{"compound": "Sc6Hf4C8Bi", "space_group": "P2/m", "system": "temperature: 900, phases: crystal", "method": "r²SCAN", "volume of the crystal at 900 K from ab initio molecular dynamics [Å^3/atom]": 15.84}